First-principles data

Within DFT-r2SCAN, BiO8Pd6 (space group Fm-3m, #225) is found to have an interband ε2 at 0.5 eV of 0.12, an interband ε2 at 0.75 eV of 0.10, an interband ε2 at 1 eV of 0.20, an interband ε2 at 1.25 eV of 1.7, an interband ε2 at 1.5 eV of 7.7 and an interband ε2 at 2 eV of 7.1.
Within DFT-r2SCAN, MgNi2Pr2 (space group P4/mbm, #127) is found to have an interband ε2 at 0.5 eV of 85, an interband ε2 at 0.75 eV of 60, an interband ε2 at 1 eV of 42, an interband ε2 at 1.25 eV of 35, an interband ε2 at 1.5 eV of 30 and an interband ε2 at 2 eV of 22.
Sr2IrZn7 (space group P-4m2) was studied in DFT-r2SCAN, where its interband ε2 at 3 eV equals 7.8 and its interband ε2 at 5 eV equals 5.4.
Al12La4Ni (space group Im-3m, #229) was studied in DFT-r2SCAN, where its interband ε2 at 3 eV equals 16 and its interband ε2 at 5 eV equals 7.9.
Ag3RhSc4 (space group P4/mmm, #123) was studied in DFT-r2SCAN, where its interband ε2 at 0.5 eV equals 35, its interband ε2 at 0.75 eV equals 19, its interband ε2 at 1 eV equals 11, its interband ε2 at 1.25 eV equals 6.9, its interband ε2 at 1.5 eV equals 6.8 and its interband ε2 at 2 eV equals 6.3.
Within DFT-r2SCAN, L12 Al3Zr is found to have an interband ε2 at 0.5 eV of 39, an interband ε2 at 0.75 eV of 36, an interband ε2 at 1 eV of 20, an interband ε2 at 1.25 eV of 16, an interband ε2 at 1.5 eV of 13 and an interband ε2 at 2 eV of 12.
MgPd4Te (space group Amm2, #38) was studied in DFT-r2SCAN, where its interband ε2 at 0.5 eV equals 25, its interband ε2 at 0.75 eV equals 26, its interband ε2 at 1 eV equals 29, its interband ε2 at 1.25 eV equals 28, its interband ε2 at 1.5 eV equals 26 and its interband ε2 at 2 eV equals 20.
Sc6P5Se (space group C2/m) was studied in DFT-r2SCAN, where its interband ε2 at 0.5 eV equals 0.31, its interband ε2 at 0.75 eV equals 0.11, its interband ε2 at 1 eV equals 1.7, its interband ε2 at 1.25 eV equals 4.9, its interband ε2 at 1.5 eV equals 9.0 and its interband ε2 at 2 eV equals 10.
AuSb4 (space group P2_1/c, #14) was studied in r²SCAN+rVV10, where its interband ε2 at 0.5 eV equals 45, its interband ε2 at 0.75 eV equals 41, its interband ε2 at 1 eV equals 38, its interband ε2 at 1.25 eV equals 32, its interband ε2 at 1.5 eV equals 27 and its interband ε2 at 2 eV equals 25.
CuNbS3 (space group Cmcm, #63) was studied in DFT-r2SCAN, where its interband ε2 at 0.5 eV equals 6.3, its interband ε2 at 0.75 eV equals 4.6, its interband ε2 at 1 eV equals 6.3, its interband ε2 at 1.25 eV equals 7.6, its interband ε2 at 1.5 eV equals 9.9 and its interband ε2 at 2 eV equals 12.
AsNiSc2 (space group Amm2, #38) was studied in DFT-r2SCAN, where its interband ε2 at 3 eV equals 10 and its interband ε2 at 5 eV equals 8.6.
Ba3Pt2Au (space group Cmmm) was studied in DFT-r2SCAN, where its interband ε2 at 0.5 eV equals 16, its interband ε2 at 0.75 eV equals 5.8, its interband ε2 at 1 eV equals 3.8, its interband ε2 at 1.25 eV equals 3.5, its interband ε2 at 1.5 eV equals 5.0 and its interband ε2 at 2 eV equals 16.
Within r²SCAN+U, Eu2O4V (space group C2/m, #12) is found to have an interband ε2 at 3 eV of 0.68 and an interband ε2 at 5 eV of 2.1.
Within DFT-r2SCAN, C4CuSc3 (space group Immm, #71) is found to have an interband ε2 at 0.5 eV of 32, an interband ε2 at 0.75 eV of 27, an interband ε2 at 1 eV of 24, an interband ε2 at 1.25 eV of 17, an interband ε2 at 1.5 eV of 13 and an interband ε2 at 2 eV of 10.
Mg2Pd9Y (space group R-3m, #166) was studied in DFT-r2SCAN, where its interband ε2 at 0.5 eV equals 99, its interband ε2 at 0.75 eV equals 74, its interband ε2 at 1 eV equals 43, its interband ε2 at 1.25 eV equals 32, its interband ε2 at 1.5 eV equals 25 and its interband ε2 at 2 eV equals 17.
AmAgZnP2 (space group P3m1) was studied in DFT-r2SCAN, where its interband ε2 at 0.5 eV equals 15, its interband ε2 at 0.75 eV equals 8.0, its interband ε2 at 1 eV equals 3.8, its interband ε2 at 1.25 eV equals 6.5, its interband ε2 at 1.5 eV equals 7.7 and its interband ε2 at 2 eV equals 6.4.
Within DFT-r2SCAN, NiSnZr (space group P6_3mc, #186) is found to have an interband ε2 at 0.5 eV of 0.73, an interband ε2 at 0.75 eV of 17, an interband ε2 at 1 eV of 24, an interband ε2 at 1.25 eV of 15, an interband ε2 at 1.5 eV of 13 and an interband ε2 at 2 eV of 23.
Within DFT-r2SCAN, Ca3Cu11 (space group Immm, #71) is found to have an interband ε2 at 3 eV of 7.0 and an interband ε2 at 5 eV of 4.0.
Within DFT-r2SCAN, B2Nb3Ru5 (space group P4/mbm, #127) is found to have an interband ε2 at 0.5 eV of 3.7, an interband ε2 at 0.75 eV of 6.9, an interband ε2 at 1 eV of 18, an interband ε2 at 1.25 eV of 26, an interband ε2 at 1.5 eV of 27 and an interband ε2 at 2 eV of 32.
Within DFT-r2SCAN, Ti3Rh2IrGa3 (space group P-62m) is found to have an interband ε2 at 0.5 eV of 16, an interband ε2 at 0.75 eV of 31, an interband ε2 at 1 eV of 33, an interband ε2 at 1.25 eV of 26, an interband ε2 at 1.5 eV of 21 and an interband ε2 at 2 eV of 29.
Ba3Cu2 (space group P4/mbm, #127) was studied in DFT-r2SCAN, where its interband ε2 at 0.5 eV equals 73, its interband ε2 at 0.75 eV equals 45, its interband ε2 at 1 eV equals 29, its interband ε2 at 1.25 eV equals 22, its interband ε2 at 1.5 eV equals 17 and its interband ε2 at 2 eV equals 11.
Y5ScRu6 (space group Immm) was studied in DFT-r2SCAN, where its interband ε2 at 3 eV equals 8.9 and its interband ε2 at 5 eV equals 11.
Within DFT-r2SCAN, Mg5VRh6 (space group Cmmm) is found to have an interband ε2 at 3 eV of 14 and an interband ε2 at 5 eV of 5.8.
Within r²SCAN+rVV10, Ba3Cu2Sb4 (space group C2/m, #12) is found to have an interband ε2 at 0.5 eV of 17, an interband ε2 at 0.75 eV of 25, an interband ε2 at 1 eV of 21, an interband ε2 at 1.25 eV of 19, an interband ε2 at 1.5 eV of 19 and an interband ε2 at 2 eV of 12.